DFT results

formula & system & method & remark & result \\
\hline
bare Ir(111) & Cl atom (in Cl2Si; bonded to Si, and to Ir of the surface) of reacted SiHCl3 (split into Cl2Si (on Ir), H (on Ir) and Cl (on Ir)), coverage 0.98 per nm² & r2SCAN ΔSCF on r2SCAN+rVV10 geometries & its lab check passed, but had no case like this; other products may be lower & chlorine 2p3/2 electron binding energy below the Fermi level after calibration against a single experimental peak 198.87 eV \\
low-cristobalite SiO2(101) with surface Si–CH3 species at an areal density of 4.9 nm⁻² & Cl atom (bonded to Si of the surface) of reacted Cl2 (split into CH3Cl (with CH3 from the slab, with no bond to the surface) and Cl (on Si)), adsorbate coverage of 0.61 per nm² & r2SCAN ΔSCF on r2SCAN+rVV10 geometries & its lab check passed, but had no case like this; other products may be lower & Cl 2p3/2 XPS peak position on a binding-energy scale zeroed at the adsorbate-free surface's vacuum level and calibrated with one measured line 204.92 eV \\
bare Si(100), with buckled dimers (p(2×2)) & Cl atom (in CH3Cl2Si; bonded to Si; one of 2 alike) of reacted SiMeCl3 (split into CH3Cl2Si (on Si) and Cl (on Si)), coverage 0.85 per nm² & PBEsol ΔSCF on r2SCAN+rVV10 geometries & its lab check passed, but had no case like this; other products may be lower & Cl 2p3/2 XPS peak position on a binding-energy scale zeroed at the adsorbate-free surface's vacuum level and calibrated with one measured line 204.62 eV \\
bare α-Al2O3(0001) & Cl atom (bonded to Si; one of 2 alike) of intact adsorbed SiHCl3, coverage 0.73 per nm² & PBEsol ΔSCF on r2SCAN+rVV10 geometries & its lab check passed, but had no case like this; at best metastable, as a reacted form is lower; a bond of the surface opens & Cl 2p3/2 XPS peak position on a binding-energy scale zeroed at the adsorbate-free surface's vacuum level and calibrated with one measured line 205.06 eV \\
a-HfO2 with OH coverage of 6.7 nm⁻² & Cl atom (in Cl3Si; bonded to Si; one of 3 alike) of reacted SiCl4 (split into Cl3Si (on O) and Cl (on Hf)), adsorbate coverage of 0.84 per nm² & r2SCAN ΔSCF on r2SCAN+rVV10 geometries & its lab check passed, but had no case like this; one small patch, and a learned potential made the glass; other products may be lower & Cl 2p3/2 XPS peak position on a binding-energy scale zeroed at the adsorbate-free surface's vacuum level and calibrated with one measured line 205.09 eV \\
clean RuAl(110) surface & Cl atom (bonded to Si; one of 2 alike) of intact adsorbed Si2Cl6, adsorbate coverage of 1.00 per nm² & RPBE ΔSCF on r2SCAN+rVV10 geometries & its lab check passed, but had no case like this; at best metastable, as a reacted form is lower; a charge-transfer final state, so the main line may lie higher & chlorine 2p3/2 electron binding energy below the Fermi level after calibration against a single experimental peak 200.42 eV \\
pristine rhodium (111) substrate & Cl atom (bonded to Si, and to Rh of the surface; one of 4 alike) of intact adsorbed Si2Cl6, adsorbate coverage of 1.01 per nm² & PBEsol ΔSCF on r2SCAN+rVV10 geometries & its lab check passed, but had no case like this; at best metastable, as a reacted form is lower & chlorine 2p3/2 electron binding energy below the Fermi level after calibration against a single experimental peak 200.02 eV \\
pristine aluminum (111) substrate & Cl atom (in Cl2MoO; bonded to Mo) of the adsorbed product of the step MoO2Cl2 → MoOCl2* + O*, adsorbate coverage of 0.91 per nm² & r2SCAN ΔSCF on r2SCAN+rVV10 geometries & its lab check passed, but had no case like this; the product may have lower forms & chlorine 2p3/2 electron binding energy below the Fermi level after calibration against a single experimental peak 198.14 eV \\
bare Ru(0001) & Cl atom (bonded to 3 Ru of the surface; one of 4 alike) of reacted SnCl4 (split into Sn (on Ru) and 4 × Cl (on Ru)), coverage 0.99 per nm² & RPBE ΔSCF on r2SCAN+rVV10 geometries & its lab check passed, but had no case like this; other products may be lower & chlorine 2p3/2 electron binding energy below the Fermi level after calibration against a single experimental peak 198.87 eV \\
clean NiAl(110) surface & Cl atom (bonded to Mo, and to Al of the surface; one of 2 alike) of intact adsorbed MoO2Cl2, adsorbate coverage of 1.08 per nm² & r2SCAN ΔSCF on r2SCAN+rVV10 geometries & its lab check passed, but had no case like this & chlorine 2p3/2 electron binding energy below the Fermi level after calibration against a single experimental peak 198.49 eV \\
OH-terminated bixbyite Y2O3(111) with a bridging OH density of 3.1 nm⁻² & Cl atom (in Cl3Hf; bonded to Hf, and to Y of the surface; accepting an H bond from O) of the adsorbed product of the step O-H* + HfCl4 → O-HfCl3* + HCl, adsorbate coverage of 0.52 per nm² & PBEsol ΔSCF on r2SCAN+rVV10 geometries & its lab check passed, but had no case like this; the product may have lower forms & Cl 2p3/2 XPS peak position on a binding-energy scale zeroed at the adsorbate-free surface's vacuum level and calibrated with one measured line 202.20 eV \\
clean surface of InGaZnO4 in the amorphous phase & Cl atom (bonded to Si, and to Zn of the surface) of intact adsorbed SiH2Cl2, adsorbate coverage of 0.86 per nm² & HSE06 ΔSCF on r2SCAN+rVV10 geometries & its lab check passed, but had no case like this; one small patch, and a learned potential made the glass; at best metastable, as a reacted form is lower & Cl 2p3/2 XPS peak position on a binding-energy scale zeroed at the adsorbate-free surface's vacuum level and calibrated with one measured line 206.90 eV \\